Computed values

Calculations on Ru-site Ni (Ni_Ru) in Sc3RuAl2 (P4/mmm) (1 in 4) with r2SCAN yield an a of 3.297 Å, a c of 10.04 Å, a ⟨dNN⟩ (dopant site, 8-fold coordination) of 2.773 Å and a relative change in volume per atom of -0.385 %.

With HLE17, we obtain for a neutral Ta vacancy (V_Ta) (next to 2 C and 1 N) in Ta4CN (C2/m) (36-atom cell) a DOS near EF (about ±0.4 eV) of 0.395 states/eV per atom.

With r2SCAN, we obtain for the (110) facet of InNiSb (F-43m) (8.7 Å film) a surface energy per unit area of 0.65 J m⁻².

Calculations on N-site C (C_N) (next to 1 Al) in In3AlN3P (P3m1) (1 in 12) with HSE06 yield a substitution energy of 2.34 eV.

Calculations on the (10-10) facet of Y3IrNi2Al3 (P-62m) (12.1 Å film) with BLYP yield a DOS near EF (about ±0.2 eV) of 0.841 states/eV per atom.

With HSE12, we obtain for Ti6PdAu (Pm-3) a DOS near EF (about ±0.4 eV) of 0.710 states/eV per atom.

With SOGGA, we obtain for Na substituting for Ag in AgAlO2 (Pna21) (1 in 8) (remark: doubtful: it includes the strain energy of another functional's geometry) a substitution energy of -2.88 eV.

Calculations on CoAl6 (Fmmm) with PBEsol yield a volume of 14.8 Å3/atom.

With MS1, we obtain for Ba5As2 (C2/c) a DOS near EF (about ±0.4 eV) of 0.828 states/eV per atom.

Calculations on LaLu7Si8O28 (P1) with r2SCAN yield an average distance between La and its 7 nearest neighbours of 2.422 Å.

Calculations on the (100) facet of CdHg4S2Se3 (Imm2) (8.5 Å film) with r2SCAN yield an electron affinity of 4.73 eV.

With r2SCAN, we obtain for the (100) facet of MoAl4 (I4/m) (6.5 Å film) a DOS near EF (about ±0.2 eV) of 0.546 states/eV per atom.